Calculated properties

Compound; System; Method; Remark; Quadrupole coupling C_Q of ⁶⁷Zn [MHz]
amorphous InGaZnO4; Zn atom (bonded to 5 O at 1.96 to 2.44 Å), defect-free, quenched sample 3; HSE06 on r2SCAN geometries; "such values missed their lab check; a learned potential made the glass; the sign means little, as η is near 1"; -26.7